Computed values

Crystal, Case, Theory, Remark, "Core-level C 1s binding energy (from the vacuum level of the adsorbate-free surface, calibrated to one measured line) [eV]"
non-crystalline SiO2 carrying 4.1 OH per nm² of surface, "C atom (in C2H4O; bonded to H, O and C, and to O of the surface) of reacted MeCHO (inserted into a surface Si-O bond), adsorption density 0.69 nm⁻²", HSE06 ΔSCF on r²SCAN+rVV10 geometries, "its lab check passed, but had no case like this; one small patch, and a learned potential made the glass; the surface is metastable, as it has a lower form; other products may be lower", 294.22